Calculated properties

tetragonal rutile tin dioxide, In-N pair (In_Sn–N_O), charge +4, C1 symmetry, local vibrational mode: the 4th highest of 4, in a phonon gap by r2SCAN (remark: its lab check passed, but had no case like this; may lie within the host's longitudinal optical band) → harmonic wavenumber 413 cm-1, harmonic wavenumber (¹⁵N in place of ¹⁴N at the defect's N) 410 cm-1
Ti3SiC2 (P63/mmc), H migration by the interstitial mechanism by r2SCAN+rVV10 on rescaled r2SCAN geometries (remark: not checked against measurements) → migration barrier for diffusion within the (001) plane (without zero-point energy) 0.39 eV, migration barrier for diffusion within the (001) plane (with zero-point energy from r2SCAN) 0.39 eV
amorphous phase of Hf2Si2O5N2, reaction Si-O + H2 → Si-H + H-O of one molecule with one Si-O bond, one site selected for a low TS, d(Si–O) = 1.64 Å, neighbors: 3 O + 1 N (attacked Si), 1 Si + 2 Hf (leaving O), angles to the bond at O = 90°, 138° by rev-vdW-DF2 on r2SCAN+rVV10 geometries (remark: barely checked against measurements; a learned potential made the glass; other bonds change too; probably about 0.2 eV too low, to judge by coupled cluster on molecules; the search is unsure in glasses with a metal; the attacked bond doesn't fully break) → transition-state energy (relative to the free gas and the empty glass) 1.43 eV, activation barrier (from the molecule's lowest state beside the bond) 1.37 eV
PbZrO3 (Pbam), interstitial Ag by r2SCAN (remark: this charge state isn't settled) → Bader charge of the Ag atom (defect charge -3) 0.27 e, Bader charge of the Ag atom (defect charge -5) -0.27 e
gas-phase dissociative electron attachment e⁻ + BH(tBu)2 → BH(tBu) + tBu⁻ by CCSD(T)//ωB97X-D3(BJ) (remark: not checked against measurements) → thermochemical threshold energy at 0 K 4.03 eV
NbAl3 (I4/mmm), Sn on Al's site, the lowest of the inequivalent sites by optB86b-vdW on r2SCAN geometries (remark: not checked against measurements) → solution energy (against bulk Sn and bulk Al) 0.85 eV
the intermediate in the aqueous cleavage of the Si-P bond of SiH2(OH)-PH2 (a cluster model of phosphorus-doped silicon) by acid hydrolysis with H3O⁺, 3 further explicit waters, etchant at 1 mol/L, direct path with no adduct; at this point: with the bond whole by B3LYP-D4/C-PCM → Si-P distance (bond to the leaving group) 2.322 Å
monoclinic HfO2 (P21/c), Mg on Hf's site next to interstitial Cu, charge 0, spin 1/2, about C1 symmetry, nucleus: O with 1 Cu at 1.91 Å, 2 Hf at 2.07 to 2.16 Å and 1 Mg at 2.14 Å, 1.91 Å from the atom with the most spin by HSE06 → isotropic ¹⁷O hyperfine coupling a -43.9 MHz, axial ¹⁷O hyperfine coupling b (A∥ = a + 2b) -14.9 MHz, quadrupole coupling eQVzz/h of ¹⁷O -3.40 MHz, field-gradient asymmetry η 0.51, net spin on the atom (in its Voronoi cell) 0.083 electrons, net s spin on the atom (in its PAW sphere) 0.006 electrons
beta-silicon nitride, Ag on the Si site (Ag_Si), charge -2, spin 1/2, about Cs symmetry, nucleus: Ag with 4 N at 2.04 to 2.09 Å, part of the defect and with the most spin by PBEsol on HSE06 geometries → net spin on the atom (in its Voronoi cell) 0.366 electrons
amorphous oxide with a metal composition of In:Ga:Zn = 5:1:6, O atom (bonded to 1 In and 3 Zn; 3.81 Å from the defect) at interstitial H (charge -1; as a hydroxyl; nearest metals Zn at 2.3 Å, Zn at 2.6 Å, In at 2.7 Å, In at 2.9 Å and In at 2.9 Å) by r2SCAN (remark: such values missed their lab check; a learned potential made the glass; it may ionize in a larger cell; metals trap two of the electrons, and in HSE06 such forms are almost never as stable as charge +1; includes a lasting rearrangement of the glass) → quadrupole coupling C_Q of ¹⁷O -2.77 MHz, field-gradient asymmetry η 0.74
reaction RuO(cymene)* → Ru(cymene)* + O* on Ru(10-11), cymene: p-cymene by optB88-vdW//rev-vdW-DF2 (remark: this method puts whole depositions too far uphill; an adsorbate's ring lies on the surface, and has nearly left its metal) → reaction energy (each species adsorbed separately) -0.51 eV
titanium diboride (P6/mmm), Ir interstitial (Ir_i) by PBEsol on r2SCAN geometries (remark: not checked against measurements; may not be converged with the cell's size; it pushes an atom of B off its site) → solution energy (against bulk Ir) 10.15 eV
electron-impact ion-pair formation from gas-phase SbCl2(NiPr2) yielding SbCl2⁻ and rearranged NiPr2⁺ by B2GP-PLYP-D3(BJ)//ωB97X-D3(BJ) (remark: not checked against measurements; a ground state's spin is unsure) → thermochemical threshold energy at 0 K 5.24 eV
Ru(CH2CHCH2)2 + HCl → RuH(CH2CHCH2)2Cl (gas phase, oxidative addition) by PBE0-D3(BJ)//ωB97X-D3(BJ) (remark: the same calculation in ωB97M-V missed its lab check on transition metals' reaction enthalpies; a species has a lower, rearranged form) → reaction enthalpy at 298 K -130.9 kJ/mol
a single Al adatom at an A step (with a square microfacet), with Ta in every second site of its edge, of Al(111) by r2SCAN+rVV10 (remark: this method missed its lab check on metal adatoms; a lower site may have been missed; the adatom is metastable, as it's lower once it enters or rearranges the surface; the added element's arrangement is assumed) → adsorption energy at the step's foot, from the free atom (negative if bound) -4.069 eV
SiH3(NMe2) adsorbed on Pt(111), with a quarter layer of O in fcc hollows (2×2), coverage 0.94 per nm², intact by vdW-DF2 (remark: not checked against measurements; at best metastable, as a reacted form is lower in r2SCAN+rVV10) → adsorption energy (negative if bound) -0.73 eV
hydroxylated monoclinic ZrO2(-111) surface (4.5 bridging OH/nm²), surface Zr atom (bonded to 6 O, and to O of the adsorbate; 1.6 Å below the adsorbate-free surface's top heavy atom) beside intact adsorbed W(CO)6, surface concentration Γ = 0.75 nm⁻² by PBEsol ΔSCF on r2SCAN+rVV10 geometries (remark: its lab check passed, but had no case like this; its calibration, in a metal, may not carry over; less sure for a transition metal in a compound) → core-level Zr 3d5/2 binding energy (from the vacuum level of the adsorbate-free surface, calibrated to one measured line) 185.61 eV
amorphous GaZnO_x (Ga/Zn = 2/1), O atom (neighbours Ga at 1.84 Å (which has 4 O), Ga at 1.94 Å (5 O), Zn at 2.03 Å (5 O), Zn at 2.15 Å (5 O)), no defects, quench #2, broadening = 1 eV, energy calibrated to expt. ZnO peak by LAK with a full core hole on r2SCAN geometries (remark: such values missed their lab check; a learned potential made the glass) → onset of the O K-edge absorption (where the cross-section reaches 0.25 Mb) 532.77 eV, centroid of the O K-edge absorption (over 528 to 548 eV) 539.07 eV, peak energy of the O K-edge absorption (1st of 3 peaks) 534.9 eV, peak energy of the O K-edge absorption (2nd of 3 peaks) 537.4 eV, peak energy of the O K-edge absorption (3rd of 3 peaks) 541.4 eV
OsAl (Pm-3m), free-standing 1.48 nm thick (110) film, 7 atomic layers, 300 K, current along [001] by RPBE on rescaled r2SCAN geometries (remark: not checked against measurements) → ballistic conductance per width 22.1 G₀/nm, ballistic conductance per cross-sectional area 1.14 ×10¹⁵ S/m², ratio to the bulk's ballistic conductance per area 0.928, ratio to the bulk's conductivity (at the same constant relaxation time) 0.701
HfSiO4 (I41/amd), B on Si's site next to B on Si's site, charge -1, spin 1/2, about C1 symmetry, nucleus: Si with 4 O at 1.62 to 1.63 Å, 3.21 Å from the atom with the most spin by HSE06 (remark: this charge is never the stable one; the isotropic part lacks core polarization) → principal ²⁹Si hyperfine value (smallest in size) 0.12 MHz, principal ²⁹Si hyperfine value (middle in size) 1.15 MHz, principal ²⁹Si hyperfine value (largest in size) 1.29 MHz
gaseous WH2F4, name: tetrafluorodihydridotungsten by binary-encounter-Bethe (BEB) theory on G0W0 levels//ωB97X-D3(BJ) (remark: not checked against measurements) → total electron-impact ionization cross section at 100 eV 9.72 Å², total electron-impact ionization cross section at 200 eV 8.78 Å², total electron-impact ionization cross section at 500 eV 5.73 Å², total electron-impact ionization cross section at 1000 eV 3.64 Å²
amorphous oxide with a metal composition of In:Ga:Zn = 4:1:1, O atom (bonded to 2 In and 2 Zn; to 2 In and 1 Zn without the defect; 2.90 Å from the defect) at an O vacancy holding two H (charge +2; as one H on metal and a hydroxyl; the missing O was bonded to 3 In and 1 Zn; nearest metals In at 2.1 Å, In at 2.3 Å, Zn at 2.3 Å, In at 2.6 Å and Ga at 3.3 Å) by LAK on r2SCAN geometries (remark: such values missed their lab check; a learned potential made the glass; the sign means little, as η is near 1) → quadrupole coupling C_Q of ¹⁷O -2.10 MHz
gaseous ZrF(NMe2), name: (dimethylamido)fluorozirconium by G0W0@ωB97X-D3(BJ)//ωB97X-D3(BJ) (remark: not checked against measurements; a ground state's spin is unsure) → binding energy of occupied level 7 (counted from the highest, with levels of like energy grouped) 14.2 eV, binding energy of occupied level 8 (counted from the highest, with levels of like energy grouped) 14.3 eV, binding energy of occupied level 9 (counted from the highest, with levels of like energy grouped) 15.5 eV, binding energy of occupied level 10 (counted from the highest, with levels of like energy grouped) 15.8 eV, binding energy of occupied level 11 (counted from the highest, with levels of like energy grouped) 16.1 eV, binding energy of occupied level 12 (counted from the highest, with levels of like energy grouped) 20.2 eV
the aqueous cleavage of the Ge-Si bond of Ge(SiH3)(OH)F-SiH3 (a cluster model of SiGe) by HF, 3 further explicit waters, etchant at 1 mol/L, associative path by ωB97M-V/SMD//B3LYP-D4 (remark: this method missed its lab check; ωB97M-V's barriers for Ge and SiGe are far above those from measured etch rates) → Gibbs energy barrier at 25 °C (largest rise from the reactants or any minimum reached first) 158.1 kJ/mol, log10 of the Eyring rate per bond in s⁻¹ (25 °C, 1 mol/L of etchant) -14.9, log10 of the second-order Eyring rate constant per bond in L mol⁻¹ s⁻¹ (25 °C, dilute limit) -14.9